Computed values

Calculations on GaBN2 [C2/m] with SevenNet-0 (machine-learned potential) (remark: doubtful: it includes the strain energy of another functional's geometry) yield a formation enthalpy of -0.5 eV atom⁻¹.
Calculations on Au2HgSiS3Se [Cm] with HSE06 (remark: doubtful: it includes the strain energy of another functional's geometry) yield a formation enthalpy of -0.2 eV atom⁻¹.
With PBEsol, we obtain for gadolinium niobate (GdNbO4) [C2/c] a formation enthalpy of -3.3 eV atom⁻¹.
Calculations on ordered In0.25Ga0.75P [P3m1] with r2SCAN yield a formation enthalpy of -0.4 eV atom⁻¹.
Calculations on Pt2Co3In3 [P-62m] with r2SCAN yield a formation enthalpy of -0.1 eV atom⁻¹.
Calculations on CePdSi [P6_3/mmc] with LDA (remark: doubtful: it includes the strain energy of another functional's geometry) yield a formation enthalpy of -0.8 eV atom⁻¹.
Calculations on SrPbHgO2Cl2 [Cm] with r2SCAN yield a formation enthalpy of -1.8 eV atom⁻¹.
With PET-MAD-S 1.6 (machine-learned potential), we obtain for MoCu8 [I4/mmm] a formation enthalpy of 0.2 eV atom⁻¹.
With AM05, we obtain for Hf2Cu2GeSiAs2 [P-4m2] a formation enthalpy of -0.6 eV atom⁻¹.
With PET-OMat-S (machine-learned potential), we obtain for Mg3NbIr4 [I4/mmm] a formation enthalpy of -0.5 eV atom⁻¹.
With HSE06, we obtain for LiVC2O6 [R-3] a formation enthalpy of -1.9 eV atom⁻¹.
With r2SCAN, we obtain for TaPd2Cu [I4/mmm] a formation enthalpy of -0.3 eV atom⁻¹.
With HSE06, we obtain for Pb5ZnSTe5 [P3m1] (remark: doubtful: it includes the strain energy of another functional's geometry) a formation enthalpy of -0.3 eV atom⁻¹.
With mBEEF, we obtain for Bi2Sb2Te3 [R-3m] (remark: doubtful: it includes the strain energy of another functional's geometry) a formation enthalpy of -0.1 eV atom⁻¹.
With r2SCAN, we obtain for LaCuO3 [R-3c] a formation enthalpy of -2.3 eV atom⁻¹.
Calculations on Hf4FeCu3 [Pmmm] with PBEsol yield a formation enthalpy of -0.2 eV atom⁻¹.
Calculations on FeTiAs [P-62m] with LDA yield a formation enthalpy of -0.3 eV atom⁻¹.
Calculations on ZrAu2Al [P6_3/mmc] with PBEsol yield a formation enthalpy of -0.6 eV atom⁻¹.
Calculations on Cu6Sn [R-3m] with HSE06 (remark: doubtful: it includes the strain energy of another functional's geometry) yield a formation enthalpy of 0.0 eV atom⁻¹.
With MACE-MPA-0 (machine-learned potential), we obtain for Cu3FeS4 [I-42m] a formation enthalpy of -0.3 eV atom⁻¹.
With SevenNet-l3i5 (machine-learned potential), we obtain for TaCoNi2 [Amm2] a formation enthalpy of -0.4 eV atom⁻¹.
With PET-OMAD-S (machine-learned potential), we obtain for PbZn5S5Se [P3m1] a formation enthalpy of -0.7 eV atom⁻¹.
With HSE06, we obtain for Pt6Pd5Si [Cmmm] (remark: doubtful: it includes the strain energy of another functional's geometry) a formation enthalpy of -0.2 eV atom⁻¹.
Calculations on SrAu3Pb [P4/nmm] with SevenNet-0 (machine-learned potential) yield a formation enthalpy of -0.4 eV atom⁻¹.
With PBEsol, we obtain for Y5Zr3N8 [R-3m] a formation enthalpy of -1.9 eV atom⁻¹.
Calculations on Ga6NP3As2 [Pm] with MS0 (remark: doubtful: it includes the strain energy of another functional's geometry) yield a formation enthalpy of -0.3 eV atom⁻¹.
Calculations on HfRuBr6 [P-31m] with r2SCAN (remark: doubtful: it includes the strain energy of another functional's geometry) yield a formation enthalpy of -1.3 eV atom⁻¹.
Calculations on AuAgIn2 [P3m1] with WC (remark: doubtful: it includes the strain energy of another functional's geometry) yield a formation enthalpy of 0.0 eV atom⁻¹.
With HSE06, we obtain for Fe2Co5Zn [I4/mmm] (remark: doubtful: it includes the strain energy of another functional's geometry) a formation enthalpy of -0.2 eV atom⁻¹.
Calculations on MgRh2S4 [Fd-3m] with LDA (remark: doubtful: it includes the strain energy of another functional's geometry) yield a formation enthalpy of -0.9 eV atom⁻¹.
Calculations on Sn3SSe2Te3 [P3m1] with N12 (remark: doubtful: it includes the strain energy of another functional's geometry) yield a formation enthalpy of -0.2 eV atom⁻¹.
With r2SCAN+D3(BJ), we obtain for CuC2N3 [Cmcm] a formation enthalpy of 0.3 eV atom⁻¹.